Computed values

Th3P4-type Np3As4, Ti incorporated on the Np sublattice, 8.33% Ti; HSEsol; density of states within about 0.4 eV of the Fermi energy: 0.202 states/eV per atom; spin polarisation in the vicinity of the Fermi level: 42.81 %; net spin magnetic moment per cell: 33.02 μB; maximum local spin moment: 3.004 μB
Al6P2As3Sb (Pm); r2SCAN; computed largest eigenvalue gap in the neighborhood of the Fermi level: 1.016 eV; computed gap between the highest occupied and lowest unoccupied levels: 1.016 eV
B2 La3 N4(100) (Immm), 3.6 Å film; HSEsol+SOC; computed band gap Eg: 0.00 eV
As1 C2 Sn1 Zr4 (Amm2); MACE-MPA-0 (machine-learned potential); cell volume per atom: 17.2 Å³/atom
Mo3 Nb2 W2(100) (C2/m), 14.9 Å film; HSE06; vacuum work function: 3.88 eV
Al2 Ga1 Rh1 Sc3 Sn2, thin film exposing the (010) face, about 12 Å thick ({10-10} on the underlying hexagonal axes), with Mg for the outermost Sc; PBEsol; vacuum work function: 3.95 eV
N3 Y1 Zr2 (I4/mmm), C incorporated on the N sublattice (next to 1 Y and 5 Zr), 1 in 15; GAM; density of states within about 0.4 eV of the Fermi energy: 0.247 states/eV per atom
Au1 Co2 Hf2(100) (P4/mbm), 3.5 Å film; r2SCAN; average distance from each atom to its closest neighbor: 2.607 Å; film thickness measured between the outermost atomic centers: 2.161 Å; shortest nearest-neighbor distance: 2.538 Å
C1 Ga2 Ti6 (P4/mmm), Ta incorporated on the Ti sublattice (12-fold site), 1 in 24; r2SCAN; substitutional energy: 0.26 eV
C2 Ge1 In1 Ti4 (P-6m2), neutral In vacancy, 32-atom cell, from the pure elements; SevenNet-l3i5 (machine-learned potential); energy of formation: 1.71 eV
La3 P2 S1 (P-3m1); PBEsol; density of states within about 0.2 eV of the Fermi energy: 0.307 states/eV per atom; GH: 46.64 GPa; VRH-averaged elastic modulus E: 117.5 GPa; elastic stiffness constant C11: 141.9 GPa; elastic stiffness constant C12: 44.36 GPa; elastic stiffness constant C13: 60.63 GPa
Ni1 Sb2 U1 (P4/nmm); PBEsol; density of states within about 0.2 eV of the Fermi energy: 1.942 states/eV per atom; spin polarisation in the vicinity of the Fermi level: 75.19 %; maximum local spin moment: 1.669 μB